Calculated properties

[r2SCAN+rVV10] a-SiO2 slab with 4.1 surface OH per nm², reaction Mo(C6H6)2 → Mo(C6H6)* + C6H6, 1.45 nm² surface unit cell (remark: one patch of a glass that a learned potential made; the slab has a lower form): net Bader charge of the reacting O atom at the TS = -1.46 e, net Bader charge of the reacting Mo atom at the TS = 1.09 e